At the r2SCAN+U level, NaYSn2O6 [P21/c, no. 14] (treated as non-magnetic) shows a D_calc of 4.76 g cm⁻³.